Calculated properties

r2SCAN meta-GGA gives a neutral vacancy on the Ge sublattice (site 13 of 15) in Ge15Si (space group Cm, monoclinic) (simulation box of 64 atoms) an average outward movement of the atoms coordinating the defect site of -0.361 Å and a maximum atomic displacement in the host lattice of 0.414 Å.